Task: estimate the ωB97M-V/SMD//B3LYP-D4 with no outer waters result for the aqueous conversion of [Ga(C6H4O2)(OH)(H2O)3] (octahedral, singlet, ligand bound by 2 phenolic O) to [Ga(C6H5O2)(OH)2(H2O)] (tetrahedral, singlet, ligand bound by 1 phenolic O, protonated at phenolic O) (balanced by liquid water; ligand, in any protonation state: catecholate) (remark: not checked against measurements).
Answer: standard Gibbs energy change at 25 °C 18.7 kJ/mol

Task: estimate the ωB97M-V/SMD//B3LYP-D4 with 12 explicit outer waters and a learned potential's vibrations result for the aqueous conversion of [Ru(HPO4)(H2O)5]⁺ (octahedral, doublet, ligand bound by 1 phosphoryl O, protonated at phosphoryl O) to [Ru(H2PO4)(OH)(H2O)4]⁺ (octahedral, doublet, ligand bound by 1 phosphoryl O, protonated at phosphoryl O ×2) (balanced by liquid water; ligand, in any protonation state: phosphate) (remark: not checked against measurements; unsure by about 10 kJ/mol).
Answer: standard Gibbs energy change at 25 °C 23.0 kJ/mol

Q: What does ωB97M-V/SMD//B3LYP-D4 with no outer waters give for the aqueous conversion of [Si(C2HO4)(OH)3(H2O)] (trigonal bipyramidal, singlet, ligand bound by 1 carboxyl O, protonated at carboxyl O) to [Si(C2HO4)(OH)3] (tetrahedral, singlet, ligand bound by 1 carboxyl O, protonated at carboxyl O) (balanced by liquid water; ligand, in any protonation state: oxalate) (remark: not checked against measurements)?
A: The standard Gibbs energy change at 25 °C is -20.8 kJ/mol.

Task: estimate the LC-ωPBE-D3(BJ)/SMD//B3LYP-D4 with no outer waters result for the aqueous conversion of [Co(C2H7NO)(H2O)4]²⁺ (octahedral, quartet, ligand bound by 1 alcohol OH and 1 amine N, protonated at coordinated alcohol O) to [Co(C2H7NO)(H2O)5]²⁺ (octahedral, quartet, ligand bound by 1 amine N, protonated at alcohol O) (balanced by liquid water; ligand, in any protonation state: ethanolamine) (remark: not checked against measurements).
Answer: standard Gibbs energy change at 25 °C 26.3 kJ/mol

Task: estimate the PBE0-D3(BJ)/SMD//B3LYP-D4 with no outer waters result for the aqueous conversion of [Zn(C2H4NO2)(OH)(H2O)3] (octahedral, singlet, ligand bound by 1 amine N and 1 carboxyl O) to [Zn(C2H4NO2)(OH)(H2O)] (tetrahedral, singlet, ligand bound by 1 amine N and 1 carboxyl O) (balanced by liquid water; ligand, in any protonation state: glycinate) (remark: not checked against measurements).
Answer: standard Gibbs energy change at 25 °C -22.7 kJ/mol

Task: estimate the ωB97M-V/SMD//B3LYP-D4 with no outer waters result for the aqueous conversion of [Mn(C2H6O7P2)(H2O)4] (octahedral, sextet, ligand bound by 2 phosphoryl O, protonated at alcohol O and phosphoryl O ×2) to [Mn(C2H6O7P2)(H2O)3] (trigonal bipyramidal, sextet, ligand bound by 2 phosphoryl O, protonated at alcohol O and phosphoryl O ×2) (balanced by liquid water; ligand, in any protonation state: 1-hydroxyethane-1,1-diphosphonate) (remark: not checked against measurements).
Answer: standard Gibbs energy change at 25 °C 12.5 kJ/mol

Task: estimate the LC-ωPBE-D3(BJ)/SMD//B3LYP-D4 with no outer waters result for the aqueous conversion of [NbOF3(H2O)2] (distorted octahedral, singlet) to [NbOF3(H2O)3] (pentagonal bipyramidal, singlet) (balanced by liquid water) (remark: not checked against measurements).
Answer: standard Gibbs energy change at 25 °C 33.1 kJ/mol

Task: estimate the r2SCAN-D4/SMD//B3LYP-D4 with no outer waters result for the aqueous conversion of [TaO(C4H5O4)(OH)2(H2O)2] (distorted octahedral, singlet, ligand bound by 1 carboxyl O, protonated at carboxyl O) to [Ta(C4H4O4)(OH)3(H2O)] (octahedral, singlet, ligand bound by 2 carboxyl O) (balanced by liquid water; ligand, in any protonation state: succinate) (remark: not checked against measurements).
Answer: standard Gibbs energy change at 25 °C 5.1 kJ/mol

Task: estimate the LC-ωPBE-D3(BJ)/SMD//B3LYP-D4 with no outer waters result for the aqueous conversion of C10H15N2O8⁻ (singlet, protonated at amine N ×2 and carboxyl O) to C10H15N2O8⁻ (singlet, closed by a hydrogen bond from an acidic OH to another of its oxygens, protonated at amine N ×2 and carboxyl O) (ligand, in any protonation state: ethylenediaminetetraacetate) (remark: not checked against measurements).
Answer: standard Gibbs energy change at 25 °C -1.3 kJ/mol

Q: What does r2SCAN-D4/SMD//B3LYP-D4 with no outer waters give for the aqueous conversion of [FeF(OH)(H2O)4]⁺ (octahedral, sextet) to [FeF(OH)(H2O)3]⁺ (trigonal bipyramidal, sextet) (atom balance closed with H2O(liq)) (remark: not checked against measurements)?
A: The standard Gibbs energy change at 25 °C is 20.4 kJ/mol.

Task: estimate the LC-ωPBE-D3(BJ)/SMD//B3LYP-D4 with no outer waters result for the aqueous conversion of [Cd(HO2)(H2O)5]⁺ (octahedral, singlet, ligand bound by 1 O, protonated at O) to [Cd(H2O2)(OH)(H2O)4]⁺ (octahedral, singlet, ligand bound by 1 OH, protonated at O and coordinated O) (balanced by liquid water; ligand, in any protonation state: peroxide) (remark: not checked against measurements; a structure keeps a stray imaginary mode).
Answer: standard Gibbs energy change at 25 °C -4.1 kJ/mol

Task: estimate the LC-ωPBE-D3(BJ)/SMD//B3LYP-D4 with no outer waters result for the aqueous conversion of [CdF2(OH)(H2O)]⁻ (distorted tetrahedral, singlet) to [CdF2(OH)]⁻ (trigonal planar, singlet) (atom balance closed with H2O(liq)) (remark: not checked against measurements).
Answer: standard Gibbs energy change at 25 °C 6.8 kJ/mol